Computed values

We ran DFT (r2SCAN) on Zn3Si [Pmm2] and found that its density of states N(E) averaged over approximately E$_{F}$ ± 0.2 eV is 0.279 states/eV per atom and its mean magnitude of the group velocity on the Fermi surface is 12.31 10⁵ m/s.
We ran LDA (VWN) on NiRh$_{2}$InC [P4/mmm, #123] (in the unit cell of MgRh$_{2}$NiC) and found that its density of states N(E) averaged over approximately E$_{F}$ ± 0.2 eV is 0.732 states/eV per atom and its largest local spin magnetic moment μ$_{spin}$ is 0.000 μ_B.
We ran optB88-vdW on Mo$_{2}$W [P$\bar{1}$, #2] ((010)-plane biaxial strain: -1.5%) and found that its density of states N(E) averaged over approximately E$_{F}$ ± 0.2 eV is 0.591 states/eV per atom.
When Sn$_{3}$PtBa [I4mm, #107] is calculated with DFT (r2SCAN), the density of states N(E) averaged over approximately E$_{F}$ ± 0.2 eV is 0.328 states/eV per atom, the directionally averaged bare plasma frequency is 4.260 eV, the bare in-plane plasma frequency ω$_{p}$,ab is 4.501 eV, the unscreened plasma frequency along c is 3.733 eV, the mean ρ$_{0}$ × λ over crystal directions is 21.66 10⁻¹⁶ Ω m² and the ρλ figure of merit for basal-plane transport is 19.91 10⁻¹⁶ Ω m².
When CoAgP [F$\bar{4}$3m, #216] is calculated with r2SCAN+rVV10, the density of states N(E) averaged over approximately E$_{F}$ ± 0.2 eV is 0.440 states/eV per atom, the mean magnitude of the group velocity on the Fermi surface is 6.236 10⁵ m/s, the spin polarization near the Fermi level is -2.47 % and the largest local spin magnetic moment μ$_{spin}$ is 1.618 μ_B.
We ran BEEF-vdW on TaTiMo2P4 [Amm2] and found that its density of states N(E) averaged over approximately E$_{F}$ ± 0.2 eV is 0.375 states/eV per atom.
When PtTa$_{3}$Hf$_{2}$ [R$\bar{3}$m, #166] is calculated with WC, the density of states N(E) averaged over approximately E$_{F}$ ± 0.2 eV is 0.723 states/eV per atom.
We ran SCAN+rVV10 on AlPdTi [P6$_{3}$/mmc, #194] and found that its density of states N(E) averaged over approximately E$_{F}$ ± 0.2 eV is 0.670 states/eV per atom.
We ran WC on BaAgGa3 [I4mm] (+2.4% biaxial strain in the (001) plane) (remark: doubtful) and found that its density of states N(E) averaged over approximately E$_{F}$ ± 0.2 eV is 0.462 states/eV per atom.
When PtNiCuAl3 [P4mm] is calculated with DFT (PBEsol), the density of states N(E) averaged over approximately E$_{F}$ ± 0.2 eV is 0.310 states/eV per atom.
When VTa$_{5}$ [P4/mmm, #123] (+3% uniaxial strain parallel to [110]) is calculated with DFT (PBEsol), the density of states N(E) averaged over approximately E$_{F}$ ± 0.2 eV is 1.426 states/eV per atom, the ΔE vs. the undeformed cell is 8.082 meV per atom and the longitudinal stress in uniaxial tension (+) or compression (−) is 4.803 GPa.
When Sn$_{2}$SiGe$_{2}$ [R3m, #160] (external pressure of 6 GPa) is calculated with DFT (LDA), the density of states N(E) averaged over approximately E$_{F}$ ± 0.2 eV is 0.116 states/eV per atom.
When NiAs-type IrSb is calculated with DFT (LDA), the density of states N(E) averaged over approximately E$_{F}$ ± 0.2 eV is 0.465 states/eV per atom and the mean magnitude of the group velocity on the Fermi surface is 7.849 10⁵ m/s.
When Mo$_{5}$Ti$_{2}$Nb [I4/mmm, #139] (in the unit cell of NbW$_{2}$Mo$_{5}$) is calculated with r2SCAN+SOC, the density of states N(E) averaged over approximately E$_{F}$ ± 0.2 eV is 1.057 states/eV per atom.
We ran DFT (LDA) on Ti4O [Pm-3m] (on the lattice of Zr4O) and found that its density of states N(E) averaged over approximately E$_{F}$ ± 0.2 eV is 1.094 states/eV per atom.
When CuPt$_{2}$ [C2/c, #15] (in the unit cell of Al$_{2}$Cu) is calculated with DFT (PBEsol), the density of states N(E) averaged over approximately E$_{F}$ ± 0.2 eV is 1.252 states/eV per atom, the directionally averaged bare plasma frequency is 4.460 eV and the mean ρ$_{0}$ × λ over crystal directions is 7.961 10⁻¹⁶ Ω m².
We ran DFT (r2SCAN) on C15 NbCr2 [Fd-3m] (-1.6% uniaxial strain along [001]) and found that its density of states N(E) averaged over approximately E$_{F}$ ± 0.2 eV is 0.988 states/eV per atom, its ΔE vs. the undeformed cell is 1.391 meV per atom and its longitudinal stress in uniaxial tension (+) or compression (−) is -2.022 GPa.
When Ru$_{2}$MoV$_{3}$ [P4/mmm, #123] is calculated with SG4, the density of states N(E) averaged over approximately E$_{F}$ ± 0.2 eV is 0.948 states/eV per atom.
We ran AM05 on CrNb$_{5}$ [Cmmm, #65] and found that its density of states N(E) averaged over approximately E$_{F}$ ± 0.2 eV is 1.270 states/eV per atom.
When BiIn$_{2}$Ni$_{3}$ [P$\bar{6}$m2, #187] is calculated with DFT (LDA) (remark: doubtful), the density of states N(E) averaged over approximately E$_{F}$ ± 0.2 eV is 0.437 states/eV per atom.
We ran DFT (PBEsol) on SnV$_{2}$ [I4/mmm, #139] ((100)-plane biaxial strain: -2%) and found that its density of states N(E) averaged over approximately E$_{F}$ ± 0.2 eV is 0.657 states/eV per atom, its mean magnitude of the group velocity on the Fermi surface is 3.282 10⁵ m/s, its ΔE vs. the undeformed cell is 9.796 meV per atom and its direction-averaged in-plane stress σ$_{ip}$ (positive for tension) is -5.243 GPa.
We ran DFT (r2SCAN) on Cu$_{5}$Au$_{3}$ [Cmmm, #65] and found that its density of states N(E) averaged over approximately E$_{F}$ ± 0.2 eV is 0.286 states/eV per atom.
We ran DFT (r2SCAN) on Cu$_{3}$Sr$_{2}$O$_{5}$ [Cmmm, #65] and found that its density of states N(E) averaged over approximately E$_{F}$ ± 0.2 eV is 0.310 states/eV per atom.
We ran DFT (r2SCAN) on Ba2PdAuP2 [P-6m2] (at 4 GPa) (remark: doubtful: the average over energy may be far from the value at the Fermi level itself, and can even change the other way) and found that its density of states N(E) averaged over approximately E$_{F}$ ± 0.2 eV is 0.190 states/eV per atom.
When GaAl4As3N2 [R3m] is calculated with DFT (r2SCAN), the density of states N(E) averaged over approximately E$_{F}$ ± 0.2 eV is 0.082 states/eV per atom.
We ran DFT (PBEsol) on NiNbZrSi$_{3}$ [Amm2, #38] and found that its density of states N(E) averaged over approximately E$_{F}$ ± 0.2 eV is 0.520 states/eV per atom, its G$_{Hill}$ is 74.86 GPa, its Young's modulus (Voigt–Reuss–Hill average) is 192.7 GPa, its ν (Hill average) is 0.287, its longitudinal wave velocity of the polycrystalline aggregate is 6.493 km s⁻¹ and its S-wave velocity of the polycrystalline material is 3.547 km s⁻¹.
When Al$_{4}$CuAg$_{2}$Ir [P3m1, #156] (+1.6% uniaxial strain parallel to [11$\bar{2}$0]) is calculated with OFR2, the density of states N(E) averaged over approximately E$_{F}$ ± 0.2 eV is 0.238 states/eV per atom.
We ran DFT (LDA) on TiAu5 [Cmmm] (at 20 GPa) and found that its density of states N(E) averaged over approximately E$_{F}$ ± 0.2 eV is 0.855 states/eV per atom, its largest local spin magnetic moment μ$_{spin}$ is 0.000 μ_B and its spin polarization near the Fermi level is 11.16 %.
When ZrSi$_{2}$ [P6$_{4}$22, #181] is calculated with hybrid DFT (HSE06), the density of states N(E) averaged over approximately E$_{F}$ ± 0.2 eV is 0.326 states/eV per atom.
We ran DFT (PBEsol) on YZrN2 [P4/mmm] and found that its density of states N(E) averaged over approximately E$_{F}$ ± 0.2 eV is 0.221 states/eV per atom, its mean magnitude of the group velocity on the Fermi surface is 8.827 10⁵ m/s, its G$_{Hill}$ is 158.7 GPa, its Young's modulus (Voigt–Reuss–Hill average) is 383.4 GPa, its elastic stiffness c11 is 417.8 GPa and its elastic stiffness c12 is 143.5 GPa.
When SrScAu2Ga2 [P-3m1] (on the lattice of SrYAu2Ga2) is calculated with DFT (PBEsol), the density of states N(E) averaged over approximately E$_{F}$ ± 0.2 eV is 0.469 states/eV per atom.
When Zr$_{4}$Sn$_{3}$HfN$_{2}$ [Fmmm, #69] is calculated with MS-B86bl, the density of states N(E) averaged over approximately E$_{F}$ ± 0.2 eV is 0.687 states/eV per atom.